Relaxed structures from a DFT study of interstitial H near the interface of amorphous Al2O3 on monolayer MoS2

They can include metastable forms and reference structures, such as a clean host or a free molecule. Learned potentials proposed many of the starting structures, and made any amorphous part.

A periodic cell (Al120H17Mo32O188S64, charge +1), relaxed in HSE06+D3(BJ):
421
Lattice="12.6898 10.9897 0 -12.6898 10.9897 0 0 0 19.6064" pbc="T T T"
S 0.458 1.73 1.648
S -4.276 4.457 1.58
S -1.097 4.458 1.585
S 2.061 4.456 1.605
S -5.862 7.203 1.583
S -2.698 7.211 1.578
S 0.485 7.202 1.566
S 3.663 7.195 1.572
S 6.825 7.205 1.581
S -1.133 9.95 1.588
S 2.08 9.947 1.583
S -10.608 9.95 1.59
S -7.442 9.952 1.577
S -4.279 9.951 1.577
S 5.249 9.951 1.575
S 8.412 9.955 1.583
S -9.032 12.707 1.579
S -5.864 12.704 1.575
S -2.692 12.702 1.577
S 0.461 12.717 1.631
S 3.66 12.707 1.571
S 6.829 12.704 1.578
S 9.998 12.703 1.592
S -7.452 15.446 1.578
S 2.063 15.447 1.592
S 5.241 15.446 1.576
S -4.279 15.45 1.571
S -1.098 15.453 1.567
S -2.7 18.208 1.573
S 0.487 18.2 1.56
S 3.666 18.187 1.571
S -1.135 20.947 1.599
Mo 3.657 3.543 3.126
Mo -2.689 3.552 3.124
Mo -4.277 6.287 3.117
Mo -1.103 6.298 3.108
Mo 2.072 6.296 3.115
Mo 5.241 6.283 3.119
Mo -9.02 9.024 3.112
Mo -5.858 9.039 3.119
Mo -2.699 9.04 3.126
Mo 0.468 9.032 3.103
Mo 3.669 9.024 3.109
Mo 6.83 9.039 3.119
Mo 9.989 9.04 3.131
Mo -10.615 11.793 3.12
Mo -7.448 11.786 3.115
Mo -4.281 11.784 3.111
Mo -1.115 11.778 3.124
Mo 2.074 11.793 3.109
Mo 5.24 11.786 3.111
Mo 8.406 11.785 3.122
Mo 11.573 11.78 3.141
Mo -5.862 14.534 3.116
Mo -2.687 14.545 3.109
Mo 3.655 14.533 3.118
Mo 6.825 14.533 3.12
Mo 0.477 14.553 3.139
Mo -4.276 17.277 3.111
Mo -1.102 17.288 3.095
Mo 2.072 17.286 3.107
Mo 5.241 17.272 3.119
Mo 0.468 20.023 3.107
Mo 0.478 3.562 3.157
S 0.483 7.212 4.648
S -10.624 9.935 4.613
S 2.064 9.938 4.606
S -2.693 12.712 4.639
S 3.657 12.696 4.642
S -1.112 15.484 4.638
S -2.685 18.19 4.646
S 0.481 18.195 4.642
S 0.482 1.711 4.673
S -4.279 4.458 4.661
S -1.113 4.493 4.655
S 2.08 4.478 4.671
S -5.862 7.205 4.655
S -2.688 7.207 4.651
S 3.659 7.203 4.657
S 6.83 7.204 4.653
S -1.104 9.948 4.658
S -7.446 9.953 4.654
S -4.28 9.959 4.662
S 5.241 9.955 4.652
S 8.406 9.956 4.668
S -9.028 12.696 4.65
S -5.862 12.702 4.654
S 0.481 12.703 4.657
S 6.819 12.701 4.658
S 9.988 12.71 4.66
S -7.445 15.444 4.66
S -4.272 15.448 4.653
S 5.238 15.442 4.659
S 2.074 15.466 4.659
S 3.656 18.189 4.655
S -1.105 20.933 4.665
H -10.652 10.676 6.601
H 1.96 10.681 6.603
H -4.363 7.003 6.784
H -4.381 17.995 6.765
H -3.854 12.61 6.949
H 9.122 13.122 7.163
H 3.183 13.294 7.322
O -1.306 14.452 7.273
O 2.251 2.613 7.405
O -1.296 3.468 7.382
H -9.466 13.29 7.373
O 2.224 13.617 7.363
O -10.423 10.894 7.514
O 2.218 10.927 7.499
O -1.047 6.568 7.688
O -4.167 6.897 7.722
O -2.14 9.141 7.693
O -1.036 17.479 7.698
O -4.178 17.874 7.7
O -2.125 20.07 7.652
O -0.403 11.633 7.811
O -3.364 12.539 7.767
O -7.982 13.03 7.803
O 4.69 13.055 7.778
O -0.34 0.614 7.853
O 0.734 8.892 7.869
O 9.468 12.659 7.929
O 0.742 19.841 7.865
O 1.066 5.336 8.026
Al -1.601 12.962 8.03
O -6.051 15.56 8.012
O 6.669 15.553 8.017
O 3.9 15.811 8.049
O 1.081 16.298 8.028
O 3.882 4.819 8.059
Al -0.689 4.883 8.108
Al -0.664 15.773 8.145
Al -1.414 1.994 8.235
Al -2.458 7.544 8.199
Al -0.698 9.879 8.235
Al -2.446 18.47 8.166
Al -0.695 20.825 8.203
Al 1.325 1.303 8.27
Al 0.757 7.14 8.283
O 2.714 7.58 8.316
Al 1.26 12.335 8.252
Al 0.737 18.077 8.268
O 2.73 18.545 8.306
Al 2.25 4.107 8.398
O -8.121 9.898 8.422
O 4.508 9.912 8.417
Al -7.427 14.598 8.402
Al 5.27 14.607 8.392
Al 2.27 15.08 8.397
Al -10.196 9.339 8.465
Al 2.481 9.386 8.475
Al -5.555 6.081 8.618
O -7.055 7.149 8.588
O 5.615 7.163 8.562
Al -5.573 17.077 8.598
Al 3.967 6.439 8.745
Al -7.511 11.598 8.702
Al 5.105 11.618 8.679
Al 3.984 17.419 8.752
O 6.775 12.071 9.096
O -5.858 12.082 9.152
O 0.48 13.748 9.232
O 0.487 2.728 9.279
Al 5.491 8.75 9.35
Al -7.17 8.737 9.375
Al -4.107 12.413 9.414
Al 8.465 12.362 9.377
O -10.389 12.092 9.735
O 2.285 12.111 9.692
O -1.114 4.819 9.841
O -2.021 12.911 9.772
O -2.583 7.204 9.901
O -1.119 15.687 9.864
O -2.578 18.127 9.867
O -1.721 1.825 10.023
O 0.228 7.296 9.985
O -0.654 9.944 10.03
O 0.209 18.232 9.979
O -0.703 20.863 9.996
O 2.654 3.857 10.101
O 9.294 10.992 10.123
O 2.695 14.811 10.085
O 6.846 9.366 10.224
O -10.563 9.64 10.22
O 2.127 9.668 10.241
O -3.382 10.982 10.172
O -7.44 14.389 10.196
O 5.278 14.401 10.188
O -5.081 6.192 10.32
O -5.828 9.345 10.278
O -5.106 17.186 10.302
O 3.738 6.181 10.504
O -7.851 11.532 10.503
O 4.823 11.564 10.485
O 3.747 17.164 10.51
Al 1.747 2.5 10.641
Al 1.687 13.503 10.615
O 8.023 13.533 10.625
Al -0.902 3.277 10.661
Al -1.163 6.393 10.744
O -4.678 13.562 10.652
Al -0.882 14.039 10.659
Al -1.17 17.26 10.703
Al 11.038 11.158 10.781
Al -1.622 11.25 10.774
Al 0.57 19.751 10.848
O -8.077 8.595 10.88
O 4.614 8.595 10.867
Al 0.563 8.823 10.893
Al 3.099 11.152 10.937
Al -6.476 12.914 10.858
Al 6.182 12.918 10.852
Al -9.566 11.1 10.951
Al 4.035 4.487 11.098
Al -4.486 10.075 11.134
Al 8.185 10.067 11.091
Al 4.033 15.467 11.102
Al -3.74 7.133 11.33
Al -3.74 18.089 11.28
O -0.208 12.199 11.363
Al 3.418 7.561 11.617
Al 3.425 18.537 11.628
O 0.097 0.562 11.678
Al -7.075 9.954 11.743
Al 5.597 9.967 11.725
O 0.48 3.079 11.838
Al -5.835 5.605 11.786
O 9.173 8.798 11.779
O 0.566 14.311 11.803
Al -5.843 16.607 11.782
O -3.524 8.813 11.863
O -2.13 3.526 12
O -5.657 11.171 12.006
O 7.04 11.171 11.972
Al 8.843 14.1 12.05
O -2.11 14.44 12.026
O -2.427 6.214 12.1
O 1.753 7.905 12.103
O -10.084 12.672 12.143
O 2.563 12.678 12.1
Al -3.841 14.107 12.067
O -2.451 17.166 12.068
O 1.752 18.886 12.087
O -0.097 5.629 12.21
O -0.131 16.709 12.24
H 0.125 21.705 12.159
O 5.325 4.989 12.288
O -0.644 8.376 12.284
O 5.331 15.968 12.292
O -0.602 19.492 12.333
O -8.802 10.352 12.43
O 3.887 10.375 12.396
O -2.103 10.804 12.492
O 10.527 10.806 12.496
O 2.876 4.359 12.596
O -6.841 13.281 12.617
O 5.867 13.271 12.608
O 2.89 15.382 12.614
O -4.931 6.776 12.745
O 7.766 6.791 12.722
O -4.98 15.304 12.664
O 7.711 15.289 12.661
Al 0.685 12.615 12.845
Al 0.812 1.589 12.993
Al -2.176 20.072 13
Al 1.007 4.4 13.097
Al -1.745 4.917 13.083
Al 0.467 7.125 13.09
O 6.196 9.029 13.143
Al -2.115 9.105 13.054
Al 1.01 15.458 13.081
Al -1.733 15.878 13.054
Al 0.451 18.168 13.115
O -6.491 9.022 13.175
O -3.889 12.788 13.199
O 8.828 12.792 13.192
O 4.003 7.14 13.293
O 4.004 18.13 13.308
Al -5.621 12.242 13.611
Al 7.085 12.241 13.596
Al -9.44 13.708 13.607
Al 3.177 13.706 13.597
O 1.35 11.049 13.656
Al -2.382 12.043 13.677
Al 10.319 12.039 13.717
Al -6.593 14.814 13.676
Al 6.08 14.8 13.676
Al 3.088 10.837 13.828
Al -9.509 10.838 13.902
O -11.244 11.057 13.852
Al 3.395 5.597 13.986
Al 3.394 16.586 13.996
O -0.685 1.563 14.091
O 1.512 2.879 14.143
Al -4.574 5.7 14.098
O 1.567 5.858 14.101
Al 4.901 8.419 14.128
O -0.708 12.55 14.068
O 1.459 13.865 14.11
Al -4.557 16.704 14.078
O 1.564 16.888 14.116
Al -7.776 8.394 14.16
O -0.503 4.328 14.289
O -3.051 4.766 14.29
O -0.501 15.346 14.286
O -3.041 15.761 14.276
O 9.465 8.655 14.436
O 4.342 3.912 14.46
O -3.236 8.621 14.471
O 4.328 14.866 14.463
O -0.582 7.132 14.614
O 3.692 12.284 14.622
O -0.598 18.159 14.646
Al -5.207 9.149 14.745
Al 7.489 9.146 14.733
O -8.914 12.304 14.655
O -0.994 9.737 14.809
O -5.751 10.906 14.79
O 6.958 10.902 14.766
O -5.827 13.608 14.807
O 6.874 13.6 14.797
O -6.115 16.245 14.778
O 6.559 16.226 14.789
O -9.011 9.502 14.941
O 3.637 9.511 14.874
O -0.969 20.77 14.932
Al 0.231 10.964 15.008
Al -12.408 10.949 15.155
O -2.905 11.42 15.189
O 9.777 11.435 15.22
Al -0.135 2.839 15.417
Al -0.101 13.826 15.364
O -6.652 8.236 15.482
O 6.019 8.263 15.456
Al 0.052 5.65 15.643
Al 0.055 16.636 15.641
O -4.213 6.528 15.711
Al -2.576 7.139 15.742
O -4.201 17.552 15.677
Al -2.545 18.118 15.732
O 3.645 5.879 15.779
O 3.647 16.855 15.787
Al -0.146 8.38 15.916
Al -2.794 4.358 16.024
Al -2.662 9.8 15.995
Al 10.04 9.806 16.011
Al -2.772 15.335 16.004
Al -0.147 19.37 15.984
O 1.143 9.634 16.074
O -1.898 2.828 16.237
Al 4.433 4.356 16.23
O 0.503 12.27 16.203
O -1.882 13.81 16.21
Al 4.415 15.317 16.229
O 1.162 20.612 16.2
O 0.506 1.315 16.28
O -1.683 5.682 16.363
O -4.441 9.629 16.406
O 8.25 9.623 16.393
Al -8.587 12.446 16.411
Al 4.07 12.421 16.366
O -1.675 16.662 16.368
O 0.668 4.127 16.47
Al -9.797 9.534 16.517
Al 2.861 9.532 16.45
O 0.676 15.107 16.452
Al -5.6 5.491 16.577
O 0.97 7.014 16.568
Al -5.614 11.019 16.626
Al 7.066 11.007 16.609
Al 7.013 13.732 16.561
Al -5.654 13.75 16.568
Al -5.581 16.504 16.557
O 0.967 17.989 16.593
O -1.773 8.36 16.717
Al -2.826 12.383 16.654
Al 9.84 12.391 16.688
O -1.797 19.338 16.748
O 3.368 3.033 16.794
O -4.36 4.115 16.767
O 5.725 12.294 16.831
O 3.351 13.995 16.786
O -4.343 15.126 16.751
O -6.937 12.313 16.883
O -6.77 15.086 17.022
O 5.902 15.066 17.026
Al 2.638 6.633 17.067
Al 5.57 8.085 17.145
O -4.514 12.434 17.113
O 8.146 12.422 17.128
Al 2.64 17.602 17.083
Al -7.109 8.069 17.171
O -9.673 11.21 17.19
O 2.998 11.184 17.156
O -9.046 8.135 17.305
O 3.633 8.158 17.266
O -2.103 10.979 17.44
O 10.567 10.993 17.479
Al 1.983 3.846 17.592
O 6.327 6.66 17.619
Al 1.355 11.778 17.634
Al 1.97 14.808 17.586
O -6.363 6.64 17.65
O -6.733 9.777 17.671
O 5.961 9.783 17.664
Al -11.306 11.812 17.701
H -1.342 10.825 18.025
H 11.33 10.86 18.065
O 2.63 5.315 18.166
O 2.631 16.27 18.166
H -7.189 10.189 18.408
H 5.46 10.214 18.359
O 1.525 13.345 18.522
O 1.564 2.399 18.564
O 0.354 10.789 18.612
O -12.328 10.851 18.683
H 0.656 10.135 19.237
H 0.643 21.11 19.227
H 1.066 2.409 19.397
H 1.03 13.341 19.357

A periodic cell (Al120H17Mo32O188S64, net moment 1 μB), relaxed in HSE06+D3(BJ):
421
Lattice="12.6898 10.9897 0 -12.6898 10.9897 0 0 0 19.6064" pbc="T T T"
S 0.41 7.213 1.545
S 0.412 18.204 1.543
S 0.387 1.741 1.623
S -4.355 4.469 1.559
S -1.172 4.468 1.56
S 1.985 4.464 1.585
S -5.941 7.213 1.567
S -2.775 7.224 1.559
S 3.589 7.205 1.557
S 6.75 7.213 1.566
S -10.678 9.956 1.57
S -7.518 9.96 1.562
S -4.355 9.962 1.564
S -1.209 9.964 1.573
S 2.01 9.955 1.572
S 5.173 9.959 1.561
S 8.336 9.962 1.563
S 11.483 9.964 1.572
S -9.104 12.715 1.561
S -5.939 12.713 1.56
S -2.768 12.712 1.567
S 0.385 12.729 1.621
S 3.585 12.715 1.561
S 6.751 12.713 1.56
S 9.922 12.712 1.567
S -7.527 15.455 1.562
S -4.355 15.458 1.558
S -1.173 15.458 1.558
S 1.985 15.454 1.584
S 5.162 15.456 1.562
S -2.775 18.215 1.558
S 3.589 18.197 1.558
Mo -2.765 3.563 3.099
Mo 0.401 3.571 3.135
Mo 3.58 3.551 3.108
Mo -4.353 6.297 3.098
Mo -1.179 6.306 3.085
Mo 1.996 6.304 3.096
Mo 5.165 6.291 3.104
Mo -9.097 9.034 3.1
Mo -5.935 9.048 3.105
Mo 0.391 9.041 3.086
Mo 3.594 9.032 3.097
Mo 6.756 9.047 3.104
Mo -2.774 9.05 3.111
Mo 9.917 9.051 3.111
Mo -10.69 11.8 3.098
Mo -7.524 11.795 3.098
Mo -4.358 11.794 3.1
Mo -1.191 11.789 3.115
Mo 1.999 11.802 3.098
Mo 5.166 11.794 3.098
Mo 8.331 11.794 3.099
Mo 11.5 11.789 3.114
Mo -5.94 14.543 3.102
Mo 3.579 14.541 3.108
Mo 6.749 14.542 3.102
Mo -2.764 14.553 3.099
Mo 0.401 14.561 3.132
Mo -4.352 17.287 3.097
Mo -1.178 17.296 3.083
Mo 1.996 17.294 3.095
Mo 5.165 17.281 3.105
Mo 0.394 20.033 3.083
S 0.407 1.72 4.65
S -4.352 4.467 4.64
S -1.192 4.502 4.631
S -5.937 7.213 4.641
S -2.762 7.214 4.631
S 0.405 7.218 4.627
S 3.581 7.209 4.642
S 6.754 7.213 4.64
S -10.705 9.946 4.593
S 1.985 9.945 4.591
S -7.522 9.964 4.64
S -4.356 9.967 4.649
S -1.179 9.956 4.644
S 5.168 9.963 4.639
S 8.334 9.967 4.648
S -9.105 12.704 4.631
S -5.941 12.711 4.641
S -2.775 12.721 4.633
S 0.407 12.711 4.649
S 3.585 12.704 4.631
S 6.748 12.71 4.64
S 9.915 12.72 4.632
S -7.524 15.452 4.645
S -4.351 15.457 4.64
S -1.19 15.493 4.63
S 5.165 15.451 4.645
S -2.76 18.203 4.63
S 0.406 18.209 4.625
S 3.58 18.198 4.642
S -1.177 20.946 4.642
S 2 4.486 4.653
S 2 15.475 4.651
H -10.703 10.614 6.596
H 1.98 10.619 6.593
H -4.339 6.964 6.777
H -4.35 17.957 6.778
H -3.629 12.957 7.073
H 9.08 13.002 7.08
O -1.281 3.5 7.333
H -9.461 13.3 7.332
H 3.221 13.302 7.327
O -1.291 14.485 7.33
O 2.263 2.612 7.371
O 2.256 13.606 7.366
O -10.406 10.877 7.476
O 2.28 10.884 7.471
O -1.02 6.562 7.695
O -4.159 6.877 7.72
O -2.116 9.123 7.662
O -1.022 17.545 7.692
O -4.164 17.866 7.719
O -2.119 20.107 7.658
O -0.328 0.629 7.841
O -0.332 11.617 7.837
O -7.957 13.015 7.793
O 4.728 13.02 7.781
O 0.766 8.876 7.865
O -3.226 12.623 7.875
O 9.472 12.643 7.877
O 0.76 19.864 7.872
O -6.052 15.544 8.019
O 6.64 15.546 8.014
O 3.858 4.772 8.124
Al -0.663 4.877 8.124
O 1.09 5.327 8.07
O 3.86 15.766 8.112
Al -0.666 15.857 8.124
O 1.087 16.315 8.065
Al 1.355 1.294 8.238
Al -1.416 2.025 8.181
Al -2.438 7.532 8.191
Al -0.676 9.856 8.226
Al 1.347 12.288 8.235
Al -1.427 13.007 8.176
Al -2.441 18.515 8.187
Al -0.682 20.847 8.22
Al 0.785 7.126 8.306
O 2.739 7.559 8.327
Al 0.776 18.112 8.303
O 2.737 18.548 8.324
O -8.129 9.886 8.441
O 4.556 9.888 8.428
Al -7.435 14.583 8.417
Al 5.256 14.584 8.409
Al 2.205 4.032 8.491
Al -10.173 9.355 8.485
Al 2.521 9.36 8.479
Al 2.209 15.028 8.479
Al -5.56 6.067 8.612
O -7.067 7.129 8.588
O 5.618 7.127 8.589
Al -5.565 17.056 8.615
Al -7.523 11.591 8.712
Al 5.164 11.595 8.697
Al 3.964 6.399 8.778
Al 3.967 17.391 8.767
O -5.853 12.056 9.143
O 6.833 12.067 9.125
O 0.523 2.754 9.21
O 0.509 13.741 9.208
Al -7.158 8.72 9.375
Al 5.523 8.721 9.368
Al -4.131 12.381 9.406
Al 8.549 12.391 9.395
O -10.316 12.075 9.677
O 2.366 12.083 9.67
O -1.787 1.924 9.939
O -1.101 4.82 9.853
O -2.571 7.203 9.894
O -1.808 12.906 9.932
O -1.102 15.8 9.854
O -2.571 18.18 9.888
O 0.249 7.299 10.004
O -0.65 9.895 10.009
O 0.241 18.284 10.004
O -0.662 20.888 10.004
O 2.644 3.739 10.173
O -5.798 9.343 10.248
O 6.884 9.355 10.23
O -10.53 9.634 10.249
O 2.168 9.644 10.24
O -3.316 11.016 10.165
O 9.372 11.032 10.151
O -7.421 14.362 10.206
O 5.265 14.366 10.199
O 2.639 14.736 10.163
O -5.079 6.185 10.311
O -5.084 17.177 10.313
O 3.716 6.146 10.534
O -7.819 11.511 10.522
O 4.868 11.522 10.503
O 3.719 17.136 10.523
O -4.648 13.556 10.636
O 8.039 13.563 10.629
Al 1.629 2.364 10.661
Al -0.888 3.274 10.682
Al -1.147 6.393 10.748
Al 1.624 13.362 10.653
Al -0.893 14.247 10.677
Al -1.153 17.369 10.749
Al -1.456 11.268 10.808
Al 11.241 11.281 10.805
O -8.033 8.559 10.893
O 4.653 8.562 10.887
Al 0.592 8.834 10.904
Al 3.136 11.122 10.949
Al -6.461 12.904 10.864
Al 6.223 12.903 10.857
Al 0.565 19.824 10.893
Al -9.555 11.112 10.959
Al 4.014 4.436 11.114
Al -4.447 10.091 11.086
Al 8.238 10.1 11.063
Al 4.008 15.426 11.108
Al -3.738 7.134 11.312
Al -3.739 18.122 11.304
O 0.18 0.919 11.39
O 0.16 11.923 11.383
Al 3.435 7.547 11.637
Al 3.445 18.524 11.629
Al -7.048 9.955 11.736
Al 5.64 9.959 11.726
O 0.512 3.238 11.839
Al -5.836 5.604 11.781
O -3.508 8.823 11.834
O 9.183 8.829 11.796
O 0.509 14.232 11.832
Al -5.829 16.596 11.79
O -2.115 3.529 12.023
O -5.613 11.163 11.991
O 7.073 11.177 11.971
O -2.113 14.512 12.024
O -2.432 6.224 12.095
O 1.775 7.919 12.128
O 2.623 12.653 12.142
Al -3.826 14.106 12.061
Al 8.86 14.111 12.056
O -2.443 17.202 12.092
O 1.762 18.871 12.098
O -0.107 5.69 12.242
O -10.061 12.645 12.156
O 5.343 4.96 12.288
O -0.619 8.411 12.309
O 5.333 15.955 12.28
O -0.118 16.682 12.253
O -0.635 19.401 12.309
O -8.779 10.327 12.43
O 3.92 10.345 12.415
O -2.033 10.821 12.489
O 10.654 10.839 12.477
O 2.894 4.373 12.643
O -6.783 13.269 12.621
O 5.892 13.27 12.613
O 2.88 15.375 12.638
O -4.964 4.312 12.669
O -4.932 6.788 12.729
O 7.766 6.794 12.732
O -4.95 15.305 12.674
Al 0.772 1.543 12.916
Al 0.768 12.526 12.908
Al -2.121 9.106 13.011
Al -2.146 20.116 12.991
Al 1.019 4.428 13.093
Al -1.723 4.936 13.081
Al 0.476 7.158 13.118
Al 1.008 15.412 13.092
Al -1.723 15.92 13.084
Al 0.44 18.152 13.15
O -6.473 9.024 13.172
O 6.227 9.037 13.157
O -3.84 12.786 13.195
O 8.844 12.793 13.192
O 4.03 7.133 13.314
O 4.004 18.126 13.319
Al -5.578 12.238 13.608
Al 7.105 12.244 13.6
Al -9.47 13.706 13.62
Al 3.213 13.696 13.61
Al -2.347 12.029 13.698
Al 10.34 12.041 13.693
Al -6.572 14.805 13.682
Al 6.101 14.804 13.672
O -11.258 11.036 13.808
O 1.43 11.02 13.777
Al 3.165 10.833 13.862
Al -9.523 10.853 13.871
H 1.531 19.507 13.945
Al 3.406 5.595 14.005
Al 3.381 16.582 14.007
O -0.671 1.547 14.076
O 1.492 2.86 14.134
Al -4.559 5.717 14.087
O 1.575 5.879 14.124
Al -7.778 8.415 14.147
Al 4.938 8.412 14.138
O -0.669 12.526 14.076
O 1.489 13.839 14.126
Al -4.533 16.718 14.089
O 1.544 16.853 14.143
O -0.49 4.345 14.297
O -3.03 4.797 14.292
O -0.496 15.313 14.301
O -3.015 15.778 14.309
O -3.204 8.644 14.448
O 9.439 8.738 14.411
O 4.367 3.887 14.474
O 4.351 14.87 14.463
O -0.583 7.143 14.647
Al -5.194 9.144 14.736
Al 7.524 9.162 14.722
O -8.924 12.3 14.658
O 3.754 12.289 14.65
O -0.696 18.076 14.664
O -5.727 10.905 14.782
O 6.97 10.915 14.777
O -5.784 13.604 14.81
O 6.895 13.61 14.801
O -6.085 16.242 14.791
O 6.575 16.238 14.786
O -9.023 9.515 14.929
O 3.688 9.505 14.914
O -0.957 9.746 14.898
O -0.941 20.723 14.874
Al 0.282 10.939 15.088
Al -12.43 10.961 15.099
O -2.897 11.407 15.197
O 9.815 11.419 15.198
Al -0.086 2.835 15.378
Al -0.081 13.803 15.374
O -6.658 8.25 15.473
O 6.061 8.25 15.461
Al 0.072 5.642 15.65
O -4.2 6.563 15.69
Al -2.536 7.121 15.726
Al 0.07 16.601 15.654
O -4.149 17.559 15.686
O 3.659 5.858 15.799
O 3.65 16.842 15.796
Al -2.464 18.047 15.753
Al -0.13 19.37 15.931
Al -2.76 4.346 16.015
Al -0.133 8.373 15.97
Al -2.641 9.783 15.996
Al 10.032 9.777 15.98
Al -2.751 15.307 16.028
O -1.873 2.817 16.212
Al 4.453 4.334 16.235
O 1.173 9.618 16.174
O 0.526 12.271 16.246
O -1.868 13.779 16.215
Al 4.455 15.319 16.22
O 0.511 1.303 16.253
O 1.14 20.648 16.257
O -1.662 5.668 16.38
O -4.43 9.618 16.399
O 8.259 9.635 16.412
Al -8.583 12.433 16.408
Al 4.107 12.427 16.397
O -1.639 16.6 16.447
O 0.695 4.117 16.464
Al -9.804 9.538 16.503
Al 2.904 9.525 16.486
O 0.704 15.083 16.461
Al -5.571 5.51 16.566
O 0.984 7 16.595
Al -5.602 11.009 16.619
Al 7.09 11.016 16.615
Al -5.639 13.742 16.571
Al 7.05 13.746 16.562
Al -5.551 16.498 16.566
O 0.978 17.997 16.554
O -1.777 8.337 16.744
Al -2.82 12.362 16.664
Al 9.875 12.377 16.661
O -1.772 19.33 16.728
O 3.386 3.021 16.81
O -4.33 4.135 16.759
O 3.39 14.008 16.808
O -4.324 15.115 16.769
O -6.928 12.305 16.87
O 5.761 12.308 16.863
O -6.748 15.081 17.03
O 5.936 15.078 17.028
Al 2.655 6.614 17.089
Al 5.609 8.078 17.147
O -4.507 12.422 17.123
O 8.185 12.433 17.114
Al 2.643 17.606 17.078
Al -7.104 8.076 17.16
O -9.662 11.2 17.193
O 3.032 11.188 17.186
O -9.045 8.139 17.292
O 3.664 8.136 17.288
O -2.105 10.966 17.463
O 10.595 10.979 17.455
Al 1.992 3.823 17.599
O -6.349 6.651 17.639
O 6.367 6.657 17.633
Al 1.999 14.811 17.599
O -6.72 9.778 17.672
O 5.968 9.783 17.663
Al -11.32 11.768 17.67
Al 1.387 11.775 17.669
H -1.33 10.835 18.035
H 11.351 10.869 18.052
O 2.633 5.293 18.187
O 2.606 16.295 18.185
H -7.204 10.205 18.383
H 5.469 10.206 18.364
O 1.547 2.361 18.541
O 1.565 13.35 18.547
O 0.358 10.832 18.668
O -12.314 10.866 18.748
H 0.522 20.934 18.942
H 0.629 10.067 19.169
H 1.044 2.367 19.37
H 1.04 13.358 19.363
